First-principles data

With transition-state theory on ωB97M-V//r²SCAN+rVV10, we obtain for tricarbonyl(cycloheptatriene)molybdenum adsorbed on a full inhibitor layer of bis(dimethylamino)dimethylsilane (bound by SiMe2(NMe2)2 + H* → SiC4H12N* + C2H7N; 2.1 per nm²), less one molecule per cell, on OH-terminated amorphous SiO$_{2}$ (4.1 OH nm⁻²) (lateral cell area: 1.45 nm²) (remark: not checked against measurements; one patch of a glass that a learned potential made; the reference layer relaxed to a lower form; the slab has a lower form; with estimated vibrations) a k$_{B}$ T² d ln k$_{des}$/dT for molecular desorption at 250 °C of 0.78 eV, a base-10 logarithm of the rate constant for desorption of the intact molecule in s⁻¹ at 150 °C of 8.7, a base-10 logarithm of the rate constant for desorption of the intact molecule in s⁻¹ at 250 °C of 10.5 and a base-10 logarithm of the rate constant for desorption of the intact molecule in s⁻¹ at 350 °C of 11.7.

With r2SCAN, we obtain for a Ga atom (bonded to 4 O at 1.80 to 1.91 Å) in a-InGaZnO$_{4}$ (cooling rate 270 K/ps) (defect-free, melt-quenched sample 2) (remark: such values missed their lab check; a learned potential made the glass) a NQCC C_Q for Ga-71 of 19.8 MHz and an EFG asymmetry parameter η of 0.18.

Calculations on gaseous Br2 (10 Pa diluted in 100 Pa N$_{2}$) with unimolecular rate theory on ωB97M-V//PBE0-D3(BJ) (remark: this method missed its lab check on main-group rates) yield a lg(k$_{upper}$ / s⁻¹) at 100 °C, one-step unimolecular decomposition, sum over channels of -17.0, a lg(k$_{upper}$ / s⁻¹) at 200 °C, one-step unimolecular decomposition, sum over channels of -12.0, a lg(k$_{upper}$ / s⁻¹) at 300 °C, one-step unimolecular decomposition, sum over channels of -8.7, a lg(k$_{upper}$ / s⁻¹) at 400 °C, one-step unimolecular decomposition, sum over channels of -6.5 and a temperature where the upper bound to the summed rate of one-step unimolecular decomposition pathways equals 0.01 s⁻¹ of 750 °C.

With r²SCAN with semicore states, we obtain for a Zn atom (bonded to 4 O at 1.95 to 2.09 Å) in a-InGaZnO (In:Ga:Zn = 2:1:2) (defect-free, melt-quenched sample 3) (remark: such values missed their lab check; a learned potential made the glass; the sign means little, as η is near 1) an electric quadrupole interaction constant C_Q(⁶⁷Zn) of 18.4 MHz.

With r²SCAN+SOC, we obtain for WP2 in Cmc21 (r2SCAN structure, axes a < c < b) a ⟨v$_{F}$⟩ of 4.63 ×10⁵ m/s.

Calculations on Hf3Ni2Si3 in Cmcm (r2SCAN structure, axes a < b < c) with LAK + Boltzmann transport with a constant mean free path (remark: the same calculation in r2SCAN missed its lab check) yield an ordinary R$_{H}$ (B ∥ a, B → 0, 295 K) of -0.934 ×10⁻¹⁰ m³/C, an ordinary Hall coefficient for B ∥ b and ω$_{cτ}$ ≪ 1 at 295 K (R$_{H}$ < 0 for electrons) of 1.96 ×10⁻¹⁰ m³/C, a R$_{H}$ (ordinary, B → 0, B ∥ c, T = 295 K, negative if electron-like) of 6.53 ×10⁻¹⁰ m³/C and an ordinary Hall effect (OHE) coefficient averaged over orientations at 295 K (weak field, negative for electrons) of 2.52 ×10⁻¹⁰ m³/C.

Calculations on Li2PdGa in F-43m with r2SCAN (remark: not checked against measurements) yield a Fermi surface area (both spin channels included) of 37.0 Å⁻², a ⟨v$_{F}$⟩ of 9.74 ×10⁵ m/s and an electronic density of states at the Fermi energy, N(E$_{F}$) of 0.343 states/(eV atom).

Calculations on the [1$\bar{1}$1] step on the (110) surface of molybdenum disilicide (C11b structure, unreconstructed, one layer high, from the vicinal (2 1 -1) surface with terraces 5.9 Å wide, second lowest-energy edge termination in PBEsol at midway chemical potentials, whose least coordinated atom is Si with 5 neighbours, with 1 more Si atom per period than the crystal and its terraces would have) with r²SCAN+rVV10 on rescaled PBEsol geometries (remark: this method missed its lab check) yield a step-edge formation energy per repeat (Δμ at the centre of the window between the elemental limits) of 933 meV, a step energy per unit length at chemical potentials midway between the pure-element limits of 206.8 meV/Å, a molybdenum-rich step-edge formation energy per repeat (μ_Mo at its pure-element value) of 1301 meV and a silicon-rich step-edge formation energy per repeat (μ_Si at its pure-element value) of 566 meV.

With transition-state theory on rev-vdW-DF2//r²SCAN+rVV10, we obtain for the reaction MoCl5 → MoCl4* + Cl* at a full inhibitor layer of 1-octanethiol (bound by OctSH → C8H17S* + ½ H2; 5.9 per nm²), less one molecule per cell, on bare molybdenum(110) (supercell area 1.54 nm², p$_{gas}$ = 10 Pa) (remark: not checked against measurements; each molecule is taken to wait as the bound ion; from a constrained structure, not a true saddle; its electronic state is in doubt; the adsorbed precursor is ionized, so this holds only at about one per cell; the inhibitors move aside, over an unknown barrier; the reference layer relaxed to a lower form; the top may be a constrained point on the way into the layer; with estimated vibrations) a log10 of the site-normalized net reaction rate in s⁻¹ at 250 °C, with competing channels neglected of -1.1, a log10 of the site-normalized net reaction rate in s⁻¹ at 400 °C, with competing channels neglected of -1.0 and a log10 of the site-normalized net reaction rate in s⁻¹ at 550 °C, with competing channels neglected of -1.0.

Calculations on the gas-phase oxidative addition MoCp2 + Si2H6 → Mo(SiH3)2Cp2 with r²SCAN-D4//ωB97X-D3(BJ) (remark: the same calculation in ωB97M-V missed its lab check on transition metals' reaction enthalpies) yield a molar reaction enthalpy Δ$_{r}$H at T = 298 K of -169.8 kJ mol⁻¹.

With PBEsol on HSE06 geometries, we obtain for interstitial Tc in diamond cubic Si in Fd-3m (charge 0, spin 1/2, about D2d symmetry, nucleus: Si with 4 Si at 2.36 Å, 6.08 Å from the atom with the most spin, mean of 8 alike) (remark: not a gapped ground state in this method; sensitive to the k-mesh; the isotropic part lacks core polarization) an isotropic hyperfine constant a(²⁹Si) of -5.59 MHz and a b(²⁹Si) (A∥ = a + 2b) of -0.48 MHz.

With scalar-relativistic ωB97M-V, we obtain for the xenon–thallium neutral-atom pair in isolation (lowest state identified, atoms colliding head-on, vs. initial relative kinetic energy) (remark: not checked against measurements; lacks spin-orbit coupling, which matters here) a r$_{min}$ at 1 eV of 2.682 angstrom, a r$_{min}$ at 3 eV of 2.363 angstrom, a r$_{min}$ at 10 eV of 1.992 angstrom, a r$_{min}$ at 30 eV of 1.660 angstrom and a r$_{min}$ at 100 eV of 1.325 angstrom.

Calculations on a c-HfO$_{2}$ (110) slab in vacuum (Fm-3m, 8 cation layers) (surface loading of 3 H$_{2}$O for every 36 Å² of each face) with r²SCAN+rVV10 (remark: not checked against measurements; the film left that phase as it relaxed, and what it became depends on the search) yield a surface excess energy per unit area relative to the parent crystal and gaseous H$_{2}$O at 0 K, averaged over both sides of -0.768 J/m² and an energy with respect to the bulk monoclinic (P21/c) phase and isolated H$_{2}$O at 0 K of -12.2 meV per cation.

Calculations on the reaction Ru(cymene)(chd) → C16H21Ru* + H* (by C-H scission; Ru(cymene)(chd) = (1,3-cyclohexadiene)(p-cymene)ruthenium) at a full inhibitor layer of bis(dimethylamino)dimethylsilane (bound by SiMe2(NMe2)2 → SiC6H17N2* + ½ H2; 1.9 per nm²), less one molecule per cell, on bare ruthenium(0001) (lateral cell area: 1.57 nm²) with rev-vdW-DF2//r²SCAN+rVV10 (remark: not checked against measurements; a spectator ligand has slipped on or left its metal) yield a reaction energy to the adsorbed products, relative to the separated reactants of -1.38 eV.

Calculations on an isolated pair of neutral Al and Au atoms (lowest electronic state found, spin-unrestricted) with scalar-relativistic r²SCAN (remark: spin-contaminated, so the true ground state's may differ) yield a difference between the numbers of majority- and minority-spin electrons at 1 Å of 2.

Calculations on the reactant complex of the gas-phase silylation AlH(CH3)2 + SiH2Cl2 → Al(SiHCl2)(CH3)2 + H2 (singlet) with ωB97X-D3(BJ) yield a S − S(separated reactants) at 298 K and 1 bar of -152.2 J/(mol K), a bond length d_Al–Cl of the additional bond between the two reacting species of 2.50 angstrom, a Mayer bond order of the extra aluminum–chlorine bond connecting the two reactant fragments of 0.34, a bond length d_H–Si of the additional bond between the two reacting species of 2.32 angstrom, a Mayer bond order of the extra hydrogen–silicon bond connecting the two reactant fragments of 0.16 and a Σq_Hirshfeld (atoms of reactant 1) of -0.13 e.

Calculations on the gas-phase reaction Mo(NtBu)2(NEtMe)2 → Mo(NtBu)2(NEtMe) + NEtMe with a collision-limit estimate on ωB97M-V//PBE0-D3(BJ) (remark: not checked against measurements) yield an upper-limit estimate of log10(k$_{∞}$ / s⁻¹) at T = 200 °C of -12.1, an upper-limit estimate of log10(k$_{∞}$ / s⁻¹) at T = 300 °C of -6.3 and an upper-limit estimate of log10(k$_{∞}$ / s⁻¹) at T = 400 °C of -2.2.

Calculations on the reaction N-H* + Ti(NMe2)4 → N-Ti(NMe2)3* + HNMe2 (Ti(NMe2)4 = tetrakis(dimethylamido)titanium) at a full inhibitor layer of acetic acid (bound by AcOH + NH2* → C2H3O2* + NH3; 4.3 per nm²) on amorphous Si$_{3}$N$_{4}$ with surface densities of 4.3 NH$_{2}$ and 4.3 NH per nm² (supercell area 1.16 nm², p$_{gas}$ = 10 Pa) with transition-state theory on r²SCAN+rVV10 (remark: not checked against measurements; its edge-sharing tetrahedra may be unusually reactive; one patch of a glass that a learned potential made; the slab has a lower form; with estimated vibrations) yield a log10 of the site-normalized net reaction rate in s⁻¹ at 150 °C, with competing channels neglected of -11.9, a log10 of the site-normalized net reaction rate in s⁻¹ at 250 °C, with competing channels neglected of -10.5 and a log10 of the site-normalized net reaction rate in s⁻¹ at 350 °C, with competing channels neglected of -9.6.

With rev-vdW-DF2, we obtain for the reaction AlH2(Me-amd)* → AlH(Me-amd)* + H* on Al/Co-terminated CoAl(110) (Me-amd: N,N'-dimethylacetamidinate) an Al-H separation at the saddle point for the dissociating bond of 2.28 angstrom, a TS imaginary mode frequency with a frozen slab (absolute value) of 407 cm^-1 and a Bader charge on the adsorbate in the transition state (net) of 0.51 e.

With rev-vdW-DF2, we obtain for the reaction Ti(CH3CH(CH3)O)2(NH3)* → Ti(CH3CH(CH3)O)2(NH2)* + H* on N/Ti-terminated TiN(100) (remark: this method puts whole depositions too far uphill) a reaction energy with each species adsorbed separately of -0.31 eV.

With optB88-vdW//rev-vdW-DF2, we obtain for the reaction SiH3Cl* → SiH2Cl* + H* on Si-terminated ZrSi2(021) (axes c < a < b) (remark: the same calculation in rev-vdW-DF2 missed its lab check; DFT didn't follow the whole path) an energy barrier for the surface reaction from the adsorbed initial state of 0.32 eV and an E$_{TS}$ relative to the gas-phase reactant of -0.19 eV.

With ωB97M-V//ωB97X-D3(BJ), we obtain for gaseous GaMe2(NEtMe) (name: (ethylmethylamido)dimethylgallium) (remark: the ion is at best metastable) a Ga 4p contribution to the orbital occupied by the extra electron at the optimized anion geometry of 46 %, a Ga 4s contribution to the orbital occupied by the extra electron at the optimized anion geometry of 16 %, a H 1s contribution to the orbital occupied by the extra electron at the optimized anion geometry of 8 %, a N 2p contribution to the orbital occupied by the extra electron at the optimized anion geometry of 7 %, a C 2p contribution to the orbital occupied by the extra electron at the optimized anion geometry of 6 % and a proportion of the additional electron's orbital in the relaxed negative ion not described by the free atoms' occupied shells of 14 %.

With r²SCAN + transition-state theory with a kT/h prefactor, we obtain for near-interface regular Zn–O bond, a-SiO$_{2}$ on a-InGaZnO$_{4}$ (0.6 Å into the amorphous SiO2 from interface 1, total charge 0, reaction: among the atoms of Zn-O + NH3, a step that breaks In-O, In-O, Zn-O, Zn-O, Zn-O, Si-N and N-H and forms In-O, Zn-N, Zn-O, Zn-N and O-H) (remark: one path at one site in one model; a more direct path may be much lower; may include a change elsewhere in the stack; not checked against measurements) a log10 of the ZPE-corrected forward rate constant in s⁻¹ at 125 °C of -38.1, a log10 of the ZPE-corrected forward rate constant in s⁻¹ at 400 °C of -17.0, a log10 k$_{r}$ (s⁻¹, ZPE-corrected, T = 125 °C) of -8.8 and a log10 k$_{r}$ (s⁻¹, ZPE-corrected, T = 400 °C) of 0.3.

With r2SCAN, we obtain for O vacancy with 2 added H atoms near the amorphous Al$_{2}$O$_{3}$/amorphous InGaZnO$_{4}$ interface (at a depth of 1.2 Å in amorphous Al$_{2}$O$_{3}$ from interface 1) (remark: one site in one model; the passivant doesn't stay bonded at the defect; this method missed its lab check) an oxygen-hydrogen bond length, charge state +4 of 0.988 angstrom, a harmonic-approximation O-H stretch wavenumber ν̃ at q = +4 of 3276 cm^-1, an anharmonic O–H stretching frequency, charge state +4 of 2987 cm^-1, a harmonic ν(O-D) at q = +4 of 2385 cm^-1 and an anharmonic stretch wavenumber of the O-D bond, charge +4 of 2233 cm^-1.

With scalar-relativistic r²SCAN, we obtain for the beryllium–chlorine neutral-atom pair in isolation (lowest electronic state identified) an energy gap between the two lowest electronic configurations found at 0.4 Å of 0.57 eV, an energy gap between the two lowest electronic configurations found at 0.45 Å of 0.65 eV, an energy gap between the two lowest electronic configurations found at 0.5 Å of 0.60 eV and an energy gap between the two lowest electronic configurations found at 0.6 Å of 0.08 eV.

With ωB97X-D3(BJ), we obtain for the reactant complex of the gas-phase ligand exchange ScBr3 + Si2H6 → ScHBr2 + SiH3SiH2Br (singlet) a S − S(separated reactants) at 298 K and 1 bar of -149.3 J/(mol K), a bond length d_Sc–Si of the additional bond between the two reacting species of 2.89 angstrom, a Mayer bond order of the extra scandium–silicon bond connecting the two reactant fragments of 0.29, a bond length d_Sc–H of the additional bond between the two reacting species of 2.27 angstrom, a Mayer bond order of the extra scandium–hydrogen bond connecting the two reactant fragments of 0.16 and a Σq_Hirshfeld (atoms of reactant 1) of -0.21 e.

Calculations on tin-site magnesium in rutile tin dioxide in P4$_{2}$/mnm (charge 0, spin 1, about C2v symmetry, nucleus: Sn with 6 O at 1.99 to 2.18 Å, 2.18 Å from the atom with the most spin, mean of 2 alike) with r²SCAN on HSE06 geometries (remark: the isotropic part lacks core polarization) yield an isotropic component of the tin-119 hyperfine tensor of 61.7 MHz and a ¹¹⁹Sn dipolar hyperfine coupling T (A∥ = a$_{iso}$ + 2T) of 2.96 MHz.

Calculations on the aqueous cleavage of the In-N bond of InCl2(H2O)-NH2 (a cluster model of InN) by H3PO4 (3 further explicit waters, etchant at 1 mol/L, a path on which the metal first binds the new group) with ωB97M-V/SMD//B3LYP-D4 (remark: this method missed its lab check; includes the metal's uptake of water; the metal may hold too few waters) yield a G(reactant complex) − G(separated reactants) at 25 °C of -38.4 kJ mol⁻¹, a Gibbs energy of activation Δ‡G for TS1 measured from the isolated reactants (formation of the In-O bond, 25 °C) of -10.1 kJ mol⁻¹, a relative Gibbs energy ΔG of the intermediate (bond uncleaved, incoming non-water group bound to the metal, 25 °C, separated reactants as zero) of -56.8 kJ mol⁻¹, a Gibbs free energy of TS2 (In–N bond cleavage) relative to the separated reactants at 25 °C of 11.4 kJ mol⁻¹ and a free energy of the product complex with respect to the isolated reactants at 25 °C of -47.8 kJ mol⁻¹.

With ωB97M-V/SMD//B3LYP-D4, we obtain for the splitting of Si(OSiH$_{3}$)$_{2}$F-OSiH$_{3}$ (model cluster for SiO$_{2}$) at its Si–O bond by the HF$_{2}$⁻ anion together with the NH$_{4}$⁺ cation in aqueous medium (associative mechanism, 3 additional explicit waters, preformed etchant complex at 1 mol/L) (remark: this method missed its lab check) a gas-phase electronic energy term in the Gibbs free energy barrier ΔG‡ at 25 °C of -9.0 kJ mol⁻¹, a contribution of implicit solvation to the free energy of activation at 25 °C of -12.6 kJ mol⁻¹, a ΔZPVE term in ΔG‡ (25 °C) of 13.3 kJ mol⁻¹, a ΔH‡_thermal (25 °C, excl. ZPE) of -2.9 kJ mol⁻¹ and a −TΔS contribution to ΔG‡ at 25 °C of 65.0 kJ mol⁻¹.

Calculations on the reaction CCHCHCHC* → CCHCCHC* + H* on Co(0001) with rev-vdW-DF2 (remark: not checked against measurements) yield a reaction energy with each species adsorbed separately of 0.49 eV.

Calculations on gaseous TaCl5(C2H4)⁻ (doublet, anion of: pentachloro(ethylene)tantalum) with ωB97X-D3(BJ) yield a maximum Hirshfeld N$_{α}$ − N$_{β}$ on one Cl atom of 0.07 and a Hirshfeld spin population on the ethylene ligand of 0.21.

With PBE0-D3(BJ)/SMD//B3LYP-D4, we obtain for Si–Ge bond oxidation in Si(GeH$_{3}$)$_{2}$F-GeH$_{3}$ (SiGe model cluster) by aqueous HO$_{2}$⁻ (3 additional explicit water molecules, 1 M etchant, stepwise oxidation) (remark: this method missed its lab check) a G(reactant complex) − G(separated reactants) at 25 °C of 22.8 kJ mol⁻¹, a ΔG(separated reactants → intermediate adduct) at 25 °C of -18.7 kJ mol⁻¹, a ΔG(TS2) vs. separated reactants (Ge–O forming, Si–Ge and O–O breaking, H transfer, 25 °C) of -6.0 kJ mol⁻¹ and a free energy of the product complex with respect to the isolated reactants at 25 °C of -435.0 kJ mol⁻¹.